At the r2SCAN meta-GGA level, the P–H complex (P_{N}–H_{i}) in GaN (overall spin moment 1 μB when the defect charge is 0, 0 μB when it is -1, metastable arrangement when it is -1) (remark: one charge is never the lowest (negative U); such barriers missed their lab check, and real ones can be far lower) shows a classical capture barrier from the configuration-coordinate curves (electron capture at charge 0) of 0.11 eV, a Marcus capture barrier (electron capture at charge 0) of 0.07 eV, a classical capture barrier from the configuration-coordinate curves (hole capture at charge -1) of 0.68 eV and a Marcus capture barrier (hole capture at charge -1) of 0.13 eV. According to optB88-vdW//rev-vdW-DF2, the reaction AlH3(N(CH3)3)* → AlH3* + N(CH3)3* on Al-terminated θ-CuAl2(001) precovered with 0.5 iPr-amd per nm² (1.83 nm² cell, iPr-amd: N,N'-diisopropylacetamidinate) (remark: the same calculation in rev-vdW-DF2 missed its lab check on clean surfaces' barriers; only an estimate, as no saddle converged; the clean surface's cell may differ in width) has an energy of the transition state less that on the clean surface, both relative to the gas of -0.03 eV. According to r2SCAN + harmonic transition-state theory, diffusion of interstitial S in TaN (P-6m2) (resting configuration: S substituting for N, displaced N atom pushed off its site, maximum-diffusivity direction within the (001) plane, P_H2S = P_H2 = 1 bar, dilute solution assumed, no compound formed) (remark: not checked against measurements; the small cell strains the interstitial, raising its energy; the small cell strains the saddle, raising its energy; a lower path may have been missed) has a log10 of the permeability in atoms/(m s) (100 °C) of -141.1, a log10 of the permeability in atoms/(m s) (400 °C) of -69.5 and a log10 of the permeability in atoms/(m s) (800 °C) of -36.2. At the ωB97M-V//r2SCAN+rVV10 level, SiMe3Cl adsorbed on fluorinated bixbyite In2O3(111), with 10.1 F per nm² (coverage 0.56 per nm², reacted: split into SiC3H9 (on F) and Cl (on In), 1 Si-Cl bond opened) (remark: not checked against measurements; one of several forms of this termination; other products may be lower) shows a reactive adsorption energy from the gas (negative if exothermic) of -1.93 eV. According to r2SCAN+rVV10, a bilayer of GaSe-type GaInTe2 (Te-Ga-In-Te from the bottom) in AbbA CaaC stacking (stacking sequence read from the bottom up, capital letters denote anions) (remark: not checked against measurements) has an energy relative to AbbA BccB stacking of 3.59 meV per unit cell, an electrostatic potential step (vacuum above minus below) of -207.1 mV and an electron transfer from the lower layer to the upper of -1.21 ×10¹² cm⁻². At the r2SCAN+rVV10 level, the reaction O-WCl4* + H2S → O-WCl3(SH)* + HCl (co-reactant's ligand exchange; following O-H* + WCl5 → O-WCl4* + HCl; the grafted W is bonded to one O and one OH of the surface) on α-cristobalite SiO2(101) with 4.9 single Si-OH groups per nm² (in-plane supercell area 1.63 nm²) (remark: not checked against measurements) shows an adsorption energy before reaction (negative if bound) of -0.87 eV, a reaction energy (from the separated reactants to the separated products) of 0.07 eV, a reaction energy (from the separated reactants to the separated products, at the best site found) of -0.07 eV, a reaction energy (from the separated reactants to the adsorbed products, before desorption) of -0.13 eV and a desorption energy of the gaseous product of 0.20 eV. At the r2SCAN on HSE06 geometries level, a substitutional Y atom (Y_{Ge}) in Ge (at the measured lattice, charge 0, spin 1/2, about C3v symmetry, nucleus: Ge with 3 Ge at 2.51 to 2.52 Å and 1 Y at 3.58 Å, with the most spin) (remark: this charge is never the stable one; probably depends on the cell's size; sensitive to the k-mesh) shows a net spin on the atom (in its Voronoi cell) of 0.152 electrons. According to harmonic transition-state theory on r2SCAN+rVV10//rev-vdW-DF2, Ir(CH2CHCH2)3* → Ir(CH2CHCH2)2(CH2CHCH)* + H* on Ir(211) already carrying 7.7 × 10¹⁴ NH/cm² (slab cell with a surface area of 1.82 nm²) (remark: the same calculation in rev-vdW-DF2 missed its lab check on clean surfaces' barriers; the layer rearranges into a higher form than its reference, and a lower one may exist; may be too fast, as any rise to the separated fragments isn't counted) has a log10 of the forward rate constant in s⁻¹ (200 °C) of 12.0, a log10 of the forward rate constant in s⁻¹ (300 °C) of 12.1, a log10 of the forward rate constant in s⁻¹ (400 °C) of 12.2 and a log10 of the reaction probability per collision from the gas (300 °C, if the layer doesn't block it) of 0.0. According to r2SCAN+rVV10//rev-vdW-DF2, Hf(N(CH3)2)3(NH2)Cp adsorbed on Hf/N-terminated HfN(100) (remark: the same calculation in rev-vdW-DF2 missed its lab check) has a formation energy (against Hf(s), CH4(g), NH3(g) and H2(g)) of 5.34 eV. At the transition-state theory with Eckart tunneling on ωB97M-V//ωB97X-D3(BJ) level, the gas-phase silylation Cu(acac)2 + SiH2Cl2 → Cu(SiHCl2)(acac) + Hacac (Hacac: acetylacetone (enol), acac: acetylacetonate) (remark: not checked against measurements) shows a log10 of the rate constant in cm³ molecule⁻¹ s⁻¹ (100 °C, high-pressure limit) of -34.1, a log10 of the rate constant in cm³ molecule⁻¹ s⁻¹ (200 °C, high-pressure limit) of -30.1, a log10 of the rate constant in cm³ molecule⁻¹ s⁻¹ (300 °C, high-pressure limit) of -27.4 and a log10 of the rate constant in cm³ molecule⁻¹ s⁻¹ (400 °C, high-pressure limit) of -25.5. At the rev-vdW-DF2 level, the surface dissociation step HN(CH3)2* + * → N(CH3)2* + H* on Al/Ru-terminated RuAl(110) shows a N-H distance in the transition state (breaking bond) of 1.53 Å, a magnitude of the transition state's imaginary frequency (rigid slab) of 1060 cm-1, a net Bader charge on the adsorbate in the transition state of -0.23 e and a zero-point correction to the forward barrier of -0.28 eV. According to HSE06 hybrid DFT, Ga at the Al site near the GaN(0001) interface with Al2O3 on top (1.1 Å deep in a-Al2O3 on N-face GaN (000-1), interface 2, 1 N + 4 O neighbours) (remark: one site in one model) has a net spin moment (charge state 0) of 0.00 μB, a length of the Ga atom's shortest bond, to O (charge state 0) of 1.910 Å and an intrinsic atomic orbital (IAO) charge of the Ga atom (charge state 0) of 1.09 e. At the r2SCAN+rVV10//rev-vdW-DF2 level, the NbCl5 adsorbate on the silicon-terminated (10-12) face of NbSi2 already covered by 13.7 additional silicon atoms per square nanometer (slab cell with a surface area of 1.53 nm²) (remark: the same calculation in rev-vdW-DF2 missed its lab check on clean surfaces; a ligand has nearly left the adsorbed molecule; the layer has a lower arrangement that the search missed) shows an adsorption energy (negative if bound) of -1.70 eV. At the RPBE on rescaled r2SCAN geometries level, carbon trapped by the ruthenium vacancy in Ru2Al3 (I4/mmm) (remark: not checked against measurements) shows a log10 of the vacancies per host atom needed to trap half of the C (100 °C) of -6.4, a log10 of the vacancies per host atom needed to trap half of the C (400 °C) of -3.8 and a log10 of the vacancies per host atom needed to trap half of the C (800 °C) of -2.6. At the r2SCAN meta-GGA level, one impact of a neutral 50 eV Ar atom on amorphous Al2O3 with fluorine, reconstructed (normal incidence (polar angle 0°), impact parameter 0.1 Å to the highest atom (F), 0.07 Å to F 1.3 Å above the top and 0.98 Å to Al at the top, slab temperature 0 K) (remark: not checked against measurements; one trajectory, not a mean; a learned potential made the glass) shows a lasting energy change (of the relaxed slab and whatever left it, at rest, over the untouched slab and the free projectile) of 1.17 eV. At the r2SCAN+rVV10//rev-vdW-DF2 level, the reaction AlH(N(CH3)3)* → Al(N(CH3)3)* + H* on Al-terminated D023-ZrAl3(110) (remark: the same calculation in rev-vdW-DF2 missed its lab check) shows an activation barrier from the adsorbed reactant of 0.41 eV. At the r2SCAN on HSE06 geometries level, the F–Y complex (F_{O}–Y_{Zr}) in ordered Hf0.5Zr0.5O2 (Pc) (polar orthorhombic phase, Hf and Zr in alternate (001) planes, charge +1, spin 1/2, on the O site with 1 Hf and 2 Zr at a mean 2.11 Å, about C1 symmetry, nucleus: Hf with 7 O at 2.04 to 2.22 Å, 2.17 Å from the atom with the most spin) (remark: a lower, rearranged state exists) shows a net spin on the atom (in its Voronoi cell) of -0.016 electrons. According to DD-RSH-CAM, a Ga-for-Zn substitution (Ga_{Zn}) in ordered Mg0.125Zn0.875Se (F-43m) (ordered alloy, 24g site, 4 Se neighbours at a mean 2.46 Å) (remark: a lower state may be missing; this method missed its lab check) has a transition level above valence band (+1/-1) of 3.04 eV and a transition level below conduction band (+1/-1) of 0.16 eV. According to G0W0@ωB97X-D3(BJ)//ωB97X-D3(BJ), gaseous IrCp(chd) (name: (1,3-cyclohexadiene)(cyclopentadienyl)iridium) (remark: not checked against measurements) has a binding energy of occupied level 1 (counted from the highest, with levels of like energy grouped) of 7.2 eV, a binding energy of occupied level 2 (counted from the highest, with levels of like energy grouped) of 7.9 eV, a binding energy of occupied level 3 (counted from the highest, with levels of like energy grouped) of 8.1 eV, a binding energy of occupied level 4 (counted from the highest, with levels of like energy grouped) of 8.4 eV, a binding energy of occupied level 5 (counted from the highest, with levels of like energy grouped) of 10.2 eV and a binding energy of occupied level 6 (counted from the highest, with levels of like energy grouped) of 10.7 eV. According to rev-vdW-DF2, an ordered monolayer of the amine C4H11N (R-NH2 → RNH2*, R = butyl) on bare AlN(10-10) (2.59 molecules per nm², 2 per cell) (remark: this kind of calculation missed its lab check; such changes were mostly too negative; protons moved, so the layer isn't quite the equation's product) has a change in work function on coating (the step in the vacuum level, with no band bending) of -1.10 eV. At the PBE0-D3(BJ)/SMD//B3LYP-D4 level, the aqueous cleavage of the Si-Si bond of SiH(OSiH3)(SiH3)-SiH3 (a cluster model of silicon's native oxide) by F⁻ with NH4⁺ (associative mechanism, 3 additional explicit waters, preformed etchant complex at 1 mol/L) (remark: this method missed its lab check) shows a Gibbs energy barrier at 25 °C (largest rise from the reactants or any minimum reached first) of 81.7 kJ/mol and a log10 of the Eyring rate per bond in s⁻¹ (25 °C, 1 mol/L of preassociated etchant) of -1.5. According to HSE06 ΔSCF on r2SCAN geometries, the Al–Li complex (Al_{Ga}–Li_{Ga}) in beta-Ga2O3 (C2/m) (charge -2, on the Ga site with 6 O at 1.94 to 2.07 Å, atom: Al with 6 O at 1.80 to 2.09 Å, part of the defect) (remark: such values missed their lab check, which had only other elements) has a core-level Al 2p binding-energy shift (relative to Al on Ga's site at charge 0) of -1.06 eV. At the r2SCAN ΔSCF on r2SCAN+rVV10 geometries level, a Cl atom (in Cl3Ti; bonded to Ti, and to 2 Zn of the surface) of reacted TiCl4 (split into Cl3Ti (on F, O and Zn) and Cl (on Zn)) on fluorinated hexagonal (wurtzite) ZnO(10-10) with a surface F density of 11.9 nm⁻² (surface coverage 0.75 nm⁻²) (remark: not checked against measurements; the surface is metastable, as it has a lower form; other products may be lower) shows a core-level Cl 2p3/2 binding-energy shift (relative to Cl bonded to Ti in gaseous TiCl4) of -0.02 eV, an initial-state part of the Cl 2p3/2 shift (relative to Cl bonded to Ti in gaseous TiCl4) of 1.10 eV and a final-state (screening) part of the Cl 2p3/2 shift (relative to Cl bonded to Ti in gaseous TiCl4) of -1.12 eV. At the LAK on r2SCAN geometries level, an O atom (bonded to 3 Ga; 2.85 Å from the defect) at interstitial H (charge -1; as H on metal; nearest metals Ga at 1.6 Å, Ga at 2.1 Å, In at 3.1 Å, Ga at 3.3 Å and Ga at 3.4 Å) in amorphous In-Ga-Zn-O (In:Ga:Zn = 1:4:1) (remark: such values missed their lab check; a learned potential made the glass; usually not the lowest form at this charge; includes a lasting rearrangement of the glass) shows a quadrupole coupling C_Q of ¹⁷O of 5.02 MHz. At the r2SCAN+rVV10 level, the reaction Si-O + NH3 → Si-NH2 + H-O of one molecule with one Si-O bond in vitreous Hf2Si2O5N2 (minimum over the sampled bonds of this type) (remark: this method missed its lab check on reaction energies; a learned potential made the glass; the search is unsure in glasses with a metal) shows a reaction energy (from the free gas and the empty glass, negative if favourable) of -0.27 eV. At the HSE06 on r2SCAN geometries level, an O atom (bonded to 2 In and 1 Zn at 1.93 to 2.12 Å) in amorphous ternary oxide containing indium and zinc in a mole ratio of 1 to 3 (quenched, defect-free, sample ID 5) (remark: such values missed their lab check; a learned potential made the glass) shows a quadrupole coupling C_Q of ¹⁷O of 4.92 MHz. At the harmonic transition-state theory on optB88-vdW//rev-vdW-DF2 level, the reaction Rh(hfac)(CO)2* → Rh(CO)2* + hfac* on Rh(211) precovered with 10.1 H per nm² (1.78 nm² cell, hfac: hexafluoroacetylacetonate) (remark: the same calculation in rev-vdW-DF2 missed its lab check on clean surfaces' barriers; the barrier may be far too high, as the path may not begin at the reactant's lowest pose; DFT didn't follow the whole path; may be too fast, as any rise to the separated fragments isn't counted) shows a log10 of the forward rate constant in s⁻¹ (200 °C) of 2.7, a log10 of the forward rate constant in s⁻¹ (300 °C) of 4.7, a log10 of the forward rate constant in s⁻¹ (400 °C) of 6.0 and a log10 of the reaction probability per collision from the gas (300 °C, if the layer doesn't block it) of 0.0. At the r2SCAN meta-GGA level, a Zn atom (bonded to 4 O; 3.20 Å from the defect) at an O vacancy with one H 2.3 Å away (charge -1; as H on metal; the missing O was bonded to 1 Ga and 3 Zn; the metals nearest to the vacant site are Ga at 1.5 Å, Zn at 1.7 Å, Zn at 1.7 Å, Zn at 2.6 Å and In at 3.4 Å) in amorphous In-Ga-Zn-O (In:Ga:Zn = 1:3:6) (remark: not checked against measurements; a learned potential made the glass; metals trap two of the electrons, and in HSE06 such forms are almost never as stable as charge +1; without the cell's charged background, about 0.2 eV higher per unit of positive charge; with the core hole its sign may differ) shows an initial-state Zn 1s binding-energy shift (relative to its element's mean in the defect-free film) of -0.29 eV and an initial-state Zn 1s binding-energy shift (relative to the same atom without the defect) of -0.06 eV. At the r2SCAN meta-GGA level, B on Si's site next to Si on Hf's site in HfSiO4 (I41/amd) (charge -2, Cs symmetry, local vibrational mode: the 3rd highest of 3, in a phonon gap) shows an angle of the motion from the c axis (for the defect's B) of 90 degrees. At the HSE06 on r2SCAN geometries level, a Ga atom (bonded to 4 O; 3.38 Å from the defect) at interstitial H (charge -1; as H on metal; nearest metals Ga at 1.6 Å, Ga at 2.9 Å, In at 2.9 Å, In at 3.0 Å and Ga at 3.2 Å) in amorphous In-Ga oxide (In:Ga = 3:1) (remark: such values missed their lab check; a learned potential made the glass; usually not the lowest form at this charge) shows a quadrupole coupling C_Q of ⁷¹Ga of 25.6 MHz. At the r2SCAN molecular dynamics level, the recoil ejection of Hf(NH3) from the surface of aminated monoclinic HfO2(001), with 3.8 bridging NH2 and 3.8 bridging OH per nm², then modified (added HF: 0.9 per nm²) (kick along the outward normal to the group Hf(NH3) as a whole, which has 5 Hf-O and 1 Hf-F bonds to the surface and whose Hf lies 2.72 Å below the highest atom, 1.06 nm² cell at 0 K, one trajectory after a recoil of 19.27 eV, the departing fragment being the kicked atoms with any ligands that hung on them, less any that have broken away) (remark: may be off, as the trajectory didn't conserve energy well) shows a kinetic energy of the departing fragment along the normal (at 412.73 fs) of 0.71 eV and a kinetic energy of the departing fragment along the normal (at 442.15 fs) of 0.96 eV. According to rev-vdW-DF2, Sn in place of one Al atom in the top plane of the Al-terminated NiAl(100) surface (remark: this method missed its lab check on pure metals) has a segregation energy (from the like site 5.7 Å deep, negative if this site is favored) of -1.88 eV.